At the DFT (r2SCAN) level, Ta2PbO6 [No. 166] shows a V/N of 13.6 Å³/atom.

According to DFT (r2SCAN), MgPb2TeO6 [No. 12] has a ρ_calc of 8.61 g/cm^3, an energy above the convex hull of competing phases of 2 meV/atom and a cohesive energy per atom of 4.28 eV/atom.

At the r2SCAN+U level, CrMnO3 [No. 33] shows a ρ_calc of 5.30 g/cm^3.

At the DFT (r2SCAN) level, cubic AlLiK2F6 [No. 225] shows a high-frequency dielectric constant ε∞ (r2SCAN) of 2.03.

At the a learned potential, on a structure that the potential relaxed and DFT didn't level, BiC6F3 [No. 2] shows a volume of the MLFF-optimized structure without DFT optimization of 11.32 Å³/atom, an E_f (MLIP energy and geometry, not DFT-relaxed) of -0.924 eV/atom and a MLIP energy above competing phases (MLIP-relaxed structure, no DFT relaxation) of 26 meV/atom.

At the PBEsol, harmonic level, Pd3Cs2Se5 [No. 166] (element: Cs) shows a Cs RMS thermal displacement per Cartesian direction at 298 K from PBEsol of 0.208 Å.

At the DFT-PBE level, Sn3Pd2NiNd3 [No. 189] (remark: 4f moments left out) shows a magnetic moment per atom of 0.00 Bohr magnetons per atom.

According to r2SCAN+U, Fe5ZnO8 [No. 160] has a magnetic moment per atom of 1.00 Bohr magnetons per atom. Experimentally, Zn0.5Fe2.5O4 (alloy, spinel, Fd-3m) has a saturation moment per atom of 0.829 μB.